DFT results

According to r²SCAN+rVV10, wurtzite ZnO containing 25 at.% beryllium relative to total cations ((0001) layer biaxially strained by +3%, one Zn36Be12O48 quasirandom cell, no configurational averaging) has a mean net Bader charge of Zn of 1.29 e, a mean net Bader charge of Be of 1.77 e and a mean net Bader charge of O of -1.41 e.

At the r²SCAN+rVV10 level, layered hexagonal (held flat) ZnO (clamped to the wurtzite phase's (0001) plane at +2% biaxial strain) shows a mean net Bader charge of Zn of 1.31 e and a mean net Bader charge of O of -1.31 e.

At the r²SCAN+rVV10 level, zinc blende ZnO with Sr on 16.7% of the cation sites (stress-free, one quasi-random Zn40Sr8O48 cell) shows a mean net Bader charge of Zn of 1.26 e, a mean net Bader charge of Sr of 1.54 e and a mean net Bader charge of O of -1.31 e.